DFT results

- RbBrF₂ (space group #194), (0001) plane strained biaxially by +1%: r²SCAN theoretical band gap 3.45 eV
- In₂Ga₂AlAs₄P (space group #8): HSE theoretical band gap 1.27 eV